Simulation summary

With hybrid DFT (HSE06), we obtain for Hg substituting for In in CoPdAu2In (P3m1) (1 in 6) a substitution energy E_sub of 0.77 eV. Calculations on Zn substituting for Al (4-fold site) in CaPtAl4 (P21/m) (1 in 16) with r2SCAN+SOC (remark: doubtful: it includes the strain energy of another functional's geometry) yield a substitution energy E_sub of 0.60 eV. With DFT (PBEsol), we obtain for Au substituting for Zn (site 2 of 2) in Ti12AgZn3 (P4/mmm) (1 in 6) a substitution energy E_sub of -0.52 eV. With DFT (PBEsol), we obtain for Na_Zr (8-fold site) in tetragonal Zr₃GeO₈ (I4̄2m, #121) (substituted fraction x = 1/6) a substitution energy E_sub of 11.83 eV.